Formula  Case  Theory  Remark  Result
the reaction SiH3CH3* → CH3* + SiH3* on Si-terminated tetragonal WSi2(112) precovered with 12.9 O per nm²  1.24 nm² cell  r²SCAN+rVV10//rev-vdW-DF2  not checked against measurements; the surface itself rearranges; may include a further rebuilding of the surface  Δ_rE for separately adsorbed species 0.12 eV
loss of one H atom from adsorbed CHNH₂ to the surface, forming CHNH* and H*, on Al-terminated Ni₂Al₃(101̄1)  -  r²SCAN+rVV10//rev-vdW-DF2  not checked against measurements  Δ_rE for separately adsorbed species -0.95 eV
ring opening of adsorbed cyclo[C(CC)CCHCHCH] to adsorbed CCHCHCHCCC on the mixed Al/Ru-terminated RuAl(110) surface  -  r²SCAN+rVV10//rev-vdW-DF2  not checked against measurements; the slab's lower magnetic state isn't used  Δ_rE for separately adsorbed species 0.25 eV
porous carbon-doped oxide (SiCOH) with a methyl-to-silicon ratio of 2:3 (Si₂₇C₁₈O₄₅H₅₄ supercell)  reaction Si-CH3 + H2S → Si-SH + CH4 of one molecule with one Si-CH3 bond, scissile bond of 1.84 Å chosen to give a low-energy product, attacked Si center bearing 3 O and 1 C, departing C bearing 3 H and 1 Si, angled 109°, 111° and 113° from that bond  PBE0-D3(BJ) on r²SCAN+rVV10 geometries  the same calculation in r2SCAN+rVV10 missed its lab check on reaction energies; the glass is a bond-switching model  E(reacted glass) + E(gas-phase by-product) − E(pristine glass) − E(gas-phase reactant) -0.74 eV
loss of one F atom from adsorbed PF₃ to the surface, forming PF₂* and F*, on Al-terminated NiAl(100)  -  RPBE//rev-vdW-DF2  not checked against measurements; an adsorbate has partly split  Δ_rE for separately adsorbed species -1.75 eV
cyclo[CCH₂CH₂CHCHCH₂CH₂CH](ads) → cyclo[CCH₂CHCHCHCH₂CH₂CH](ads) + H(ads) over Al/Cu-terminated θ-CuAl₂(101)  -  optB88-vdW//rev-vdW-DF2  not checked against measurements  Δ_rE for separately adsorbed species 0.09 eV
non-crystalline TiSi₂O₆  reaction Si-O + NH3 → Si-NH2 + H-O of one molecule with one Si-O bond, scission of one typical 1.6 Å bond, first shell of attacked Si: 4 O, of departing O: 1 Si + 2 Ti, O-centered angles involving this bond 100° and 151°  rev-vdW-DF2 on r²SCAN+rVV10 geometries  the same calculation in r2SCAN+rVV10 missed its lab check on reaction energies; a learned potential made the glass; other bonds change too; the search is unsure in glasses with a metal; the attacked bond doesn't fully break; includes a lasting rearrangement of the glass  reaction energy relative to the gas-phase molecule and the pristine glass (negative = exothermic) 0.57 eV
bare GaAs(110)  etch step (*As)2(*AsCl)GaCl → the surface without it + GaCl(g) (GaCl leaving; once the site has reacted with 1 Cl2), 1.35 nm² cell  r²SCAN+rVV10  not checked against measurements; it's only for a move to another site  ΔE to the adsorbed products, before desorption 1.57 eV
surface reaction SiH₃Cl_ad → SiH₂Cl_ad + H_ad on Si-terminated TaSi₂(101̄2) in the presence of 6.5 coadsorbed I per nm²  simulation cell of 1.53 nm² in the surface plane  optB88-vdW//rev-vdW-DF2  not checked against measurements; the surface itself rearranges; an adsorbed state may be short-lived; the search may have missed a lower arrangement of the layer  Δ_rE for separately adsorbed species 1.02 eV
reaction ZrF₄* + AlI₃* → AlFI₃* + ZrF₃* on D0₂₃-structured ZrAl₃(110) with Al termination  -  r²SCAN+rVV10//rev-vdW-DF2  this method puts whole depositions too far uphill  Δ_rE for separately adsorbed species 1.48 eV
the reaction Rh(acac)(cod)* + O* → Rh(acac)* + cyclo[CH(O)CH2CH2CHCHCH2CH2CH]* on Rh(211)  acac: acetylacetonate, cod: 1,5-cyclooctadiene  optB88-vdW//rev-vdW-DF2  this method puts whole depositions too far uphill  Δ_rE for separately adsorbed species 0.20 eV
hydroxylated ZnO(101̄0) (wurtzite) with 3.0 terminal OH, 3.0 bridging OH and 3.0 H₂O per square nanometre  reaction O-H* + BCl3 → O-BCl2* + HCl (first ligand exchange), 1.34 nm² slab cell  r²SCAN+rVV10  not checked against measurements  ΔE_rxn from the separated reactants to the separated products, at the most favourable site found -1.33 eV
hydroxylated monoclinic HfO2(-111), with 2.3 terminal OH and 2.3 bridging OH per nm²  reaction O-H* + GaMe3 → O-GaMe2* + CH4 (first ligand exchange), 1.31 nm² cell  rev-vdW-DF2//r²SCAN+rVV10  not checked against measurements  energy of the separated products relative to the separated reactants for the best site identified -1.99 eV
formation of SiCH₃* and an adsorbed fluorine atom from SiFCH₃* on silicon-terminated C49-type TiSi₂(021) (Miller indices for a < c < b)  -  r²SCAN+rVV10//rev-vdW-DF2  not checked against measurements  Δ_rE for separately adsorbed species -0.22 eV
HCOOH* dissociation into HCO* and OH* on Mo(110) with 3.6 preadsorbed PF₃ per nm²  simulation cell of 1.12 nm² in the surface plane  optB88-vdW//rev-vdW-DF2  not checked against measurements  Δ_rE for separately adsorbed species -1.54 eV
reaction Hf(N(CH3)2)Cp(NH)* → HfCp(NH)* + N(CH3)2* on Hf/N-terminated HfN(100)  -  r²SCAN+rVV10//rev-vdW-DF2  this method puts whole depositions too far uphill  Δ_rE for separately adsorbed species 0.70 eV
otherwise bare Si(001)-2×1 surface with rebonded SB-type steps  reaction CH3* + H* → CH4(g) (recombinative desorption) at the two atoms of the upper terrace's last dimer (Si-CH3 and Si-H), 4.73 nm² slab cell  RPBE//r²SCAN+rVV10  not checked against measurements; its electronic state is in doubt; the steps were kept buckled, though a level form with spins is lower in some methods  ΔE_rxn (adsorbed products, before desorption) 1.50 eV
CH₂C(O)CHCHCHC* + O* → CH₂C(O)CCHCHC* + OH* step on the (111) surface of Pt  -  rev-vdW-DF2  not checked against measurements  Δ_rE for separately adsorbed species 0.15 eV
dissociation of adsorbed SiH₃CH₃ into adsorbed SiH₂CH₃ and H on CH₂CHCH₂-precovered Co/Si-terminated CoSi(100) (3.4 CH₂CHCH₂/nm²)  simulation cell of 1.17 nm² in the surface plane  rev-vdW-DF2  not checked against measurements; the layer rearranges into a higher form than its reference, and a lower one may exist  Δ_rE for separately adsorbed species -0.02 eV
α-cristobalite SiO₂(101) with a single-silanol surface concentration of 4.9 × 10¹⁴ cm⁻²  reaction Zn-O-H* + SiH(NMe2)3 → Zn-O-SiH(NMe2)2* + HNMe2 (next cycle's ligand exchange; following O-H* + ZnMe2 → O-ZnMe* + CH4 and then O-ZnMe* + H2O → O-Zn(OH)* + CH4; the grafted Zn is bonded to one O and one OH of the surface), periodic cell with a 1.63 nm² cross section  r²SCAN+rVV10  not checked against measurements; the by-product is still bonded; the reference surface relaxed to a lower form  ΔE_rxn from separated reactants to products still adsorbed on the surface -0.73 eV; desorption energy of the gaseous byproduct 0.04 eV
decomposition of surface-bound HCOOH to surface-bound COOH and H on Ru(0001) with 5.9 coadsorbed O atoms per nm²  simulation cell of 1.02 nm² in the surface plane  RPBE//rev-vdW-DF2  not checked against measurements  Δ_rE for separately adsorbed species 0.20 eV
hydroxylated α-Al₂O₃(0001) with 15.3 bridging OH/nm²  reaction O-H* + SiH(NMe2)3 → O-SiH(NMe2)2* + HNMe2 (first ligand exchange), 1.37 nm² slab cell  rev-vdW-DF2//r²SCAN+rVV10  not checked against measurements  ΔE_rxn from the separated reactants to the separated products, at the most favourable site found -0.93 eV
Ir(CH₂CHCH₂)* + O* → Ir(CH₂CHCH)* + OH* step on the (100) surface of Ir  -  rev-vdW-DF2  this method puts whole depositions too far uphill  Δ_rE for separately adsorbed species -0.31 eV
reaction AlH(hfac)* → Al(hfac)* + H* on Al/Cu-terminated η2-CuAl(001) (axes b < c < a)  hfac: hexafluoroacetylacetonate  optB88-vdW//rev-vdW-DF2  this method puts whole depositions too far uphill  Δ_rE for separately adsorbed species 0.56 eV
the reaction CH3CH2CCHCHCHCH* → CH3CH2CCHCCHCH* + H* on Co/Si-terminated CoSi2(110)  -  optB88-vdW//rev-vdW-DF2  not checked against measurements  Δ_rE for separately adsorbed species -0.81 eV
CH₃NC(CH₃)(O)NCH₃* → CH₃NC(CH₃)O* + CH₃N* on Cu(111)  -  optB88-vdW//rev-vdW-DF2  not checked against measurements  Δ_rE for separately adsorbed species -1.44 eV
Si₀.₅Ge₀.₅(100)-(2×1) slab with every dimer atom bonded to a single Cl  etch step (*GeCl)(*Si)2SiCl + H(g) → Si-H-Si, with the radical bridging the two atoms whose bond has parted (H• breaking the Si-Si back bond), site Si initially bonded to Cl (2.05 Å), Si (2.35 Å), Si (2.36 Å) and Ge (2.47 Å), 1.22 nm² cell  HSE06-D3(BJ)//r²SCAN+rVV10  not checked against measurements; its electronic state is in doubt; one random arrangement of the alloy  E(product) − E(separated reactants) -0.47 eV
reaction MoCp2* + H* → Mo(Cp)* + CpH* on Mo/N-terminated β-Mo2N(001)  -  optB88-vdW//rev-vdW-DF2  this method puts whole depositions too far uphill; an adsorbate's ring lies on the surface, and has nearly left its metal  Δ_rE for separately adsorbed species -0.16 eV
β-Si₃N₄(0001) functionalized with 6.0 NH₂ and 6.0 NH per square nanometer  reaction N-H* + N-Ta(NH2)4* → (N)2Ta(NH2)3* + NH3 (condensation; following N-H* + TaCl5 → N-TaCl4* + HCl and then N-TaCl4* + NH3 → N-TaCl3(NH2)* + HCl and then N-TaCl3(NH2)* + NH3 → N-TaCl2(NH2)2* + HCl and then N-TaCl2(NH2)2* + NH3 → N-TaCl(NH2)3* + HCl and then N-TaCl(NH2)3* + NH3 → N-Ta(NH2)4* + HCl; the grafted Ta is bonded to one NH of the surface), periodic cell with a 1.50 nm² cross section  HSE06-D3(BJ)//r²SCAN+rVV10 with a ωB97M-V cluster correction  not checked against measurements; may be largely strain  ΔE_rxn (to separated products) 0.73 eV; reaction energy with the products still adsorbed 0.52 eV; desorption energy of the gaseous byproduct 0.21 eV
the reaction CH3NH2* → CH3NH* + H* on Si/Ti-terminated Ti5Si3(0001)  -  rev-vdW-DF2  not checked against measurements; the program warned about an electronic state  Δ_rE for separately adsorbed species -1.76 eV
elementary reaction Co(acac)3(ads) → Co(acac)2(ads) + acac(ads) on the Co(0001) surface  acac: acetylacetonate  r²SCAN+rVV10//rev-vdW-DF2  this method puts whole depositions too far uphill; its magnetic state may differ from rev-vdW-DF2's  Δ_rE for separately adsorbed species -0.17 eV
the reaction Ta(CH3C(CH2)(CH3)N)(N(CH3)2)3* → Ta(N(CH3)2)3* + CH3C(CH2)(CH3)N* on N-terminated ε-TaN(10-11)  -  RPBE//rev-vdW-DF2  this method puts whole depositions too far uphill  Δ_rE for separately adsorbed species -1.09 eV